We ran r²SCAN on tetragonal Fe9LaSi4 (I4/mcm) and found that its log moment slope with log volume is 1.13 and its hydrostatic bulk modulus is 116 GPa.

When monoclinic Zn2Pt8Fe (C2/m) is calculated with r²SCAN, the plasma frequency is 3.43 eV, the rms Fermi velocity is 2.81 ×10⁵ m/s, the resistivity times mean free path is 14.5 ×10⁻¹⁶ Ω m², the lowest plasma frequency is 3.33 eV, the highest plasma frequency is 3.54 eV and the resistivity times mean free path along best axis is 13.3 ×10⁻¹⁶ Ω m².

When Nb12PtIn3 (Pmmm) is calculated with r²SCAN, the states at the Fermi level per eV per atom of its element (Nb 4d) is 1.28, the states at the Fermi level per eV per atom of its element (Pt 5d) is 0.46, the states at the Fermi level per eV per atom of its element (In 5s) is 0.032 and the states at the Fermi level per eV per atom of its element (In 5p) is 0.30.

We ran r²SCAN on BaSr2TiO5 (Immm) and found that its gap slope with pressure is 7.4 meV/GPa, its computed gap slope with log volume is -0.86 eV, its computed least direct gap slope with log volume is -0.86 eV and its hydrostatic bulk modulus is 116 GPa.

We ran r2SCAN+rVV10 on rhombohedral Sr2NI (R-3m) and found that its electrons per atom (filled shells, N 2p) is 4.8, its band centre from the valence band top (filled shells, N 2p) is -0.34 eV, its electrons per atom (filled shells, I 5p) is 5.7 and its band centre from the valence band top (filled shells, I 5p) is -3.35 eV.

We ran r²SCAN on Zr4CN3 (Pm-3m) and found that its reflectance (450 nm) is 11 %, its reflectance (550 nm) is 77 %, its reflectance (633 nm) is 85 % and its reflectance (650 nm) is 85 %.

We ran r²SCAN on CoZn3 (P63/mmc) and found that its electrons per atom (filled shells, Co 3d) is 8.1, its band centre from the Fermi level (filled shells, Co 3d) is -2.11 eV, its electrons per atom (filled shells, Zn 3d) is 10 and its band centre from the Fermi level (filled shells, Zn 3d) is -7.81 eV.

We ran r2SCAN+rVV10 on triclinic C26H36N2O4 (P-1) and found that its distance to the next valence band is 0.03 eV.

When hexagonal Cm(CO3)F (P-62m) is calculated with r²SCAN, the mean Bader basin volume (Cm) is 16.1 Å³, the mean Bader basin volume (C) is 3.0 Å³, the mean Bader basin volume (O) is 13.1 Å³ and the mean Bader basin volume (F) is 11.9 Å³.

We ran r2SCAN+rVV10 on trigonal NbBS (P-3m1) and found that its quadrupole coupling size (B) is 0.256 MHz, its highest NQR line (B) is 0.128 MHz, its field gradient Vzz (S) is -3.86 ×10²¹ V/m², its field gradient's asymmetry (S) is 0.00, its quadrupole coupling size (S) is 6.48 MHz and its highest NQR line (S) is 3.24 MHz.

We ran r²SCAN on tetragonal CuPt14Ti (P4/mmm) and found that its mean Bader basin volume (Ti) is 8.5 Å³, its mean Bader basin volume (Pt) is 15.9 Å³ and its mean Bader basin volume (Cu) is 9.9 Å³.

We ran r²SCAN on tetragonal SnCoMg (P4/nmm) and found that its shear modulus is 30.8 GPa, its Young's modulus is 80.1 GPa, its Poisson ratio is 0.30, its density is 6.03 g/cm³, its hydrostatic bulk modulus is 67.0 GPa and its universal anisotropy index is 2.0.

When NaTlBaO3 (C2/c) is calculated with r²SCAN, the field gradient Vzz (Ba) is -1.63 ×10²¹ V/m², the field gradient's asymmetry (Ba) is 0.47, the quadrupole coupling size (Ba) is 9.31 MHz and the highest NQR line (Ba) is 4.82 MHz.

When tetragonal Pt9Pd2Ti (P4/mmm) is calculated with r²SCAN, the shear modulus is 79.5 GPa, the Young's modulus is 216 GPa, the Poisson ratio is 0.36, the density is 18.5 g/cm³, the hydrostatic bulk modulus is 251 GPa and the universal anisotropy index is 0.26.

When orthorhombic PbSr2 (Pnma) is calculated with r2SCAN shifted to the HSE06 gap + SOC, the refractive index at 589 nm (along a) is 2.81, the refractive index at 589 nm (along b) is 2.98 and the refractive index at 589 nm (along c) is 2.97.

When monoclinic AlGaCa (C2/m) is calculated with r²SCAN, the absorption of a small sphere in water (400 to 700 nm) is 10 μm²/μm³ and the absorption of a small sphere in water (700 to 1350 nm) is 4.2 μm²/μm³.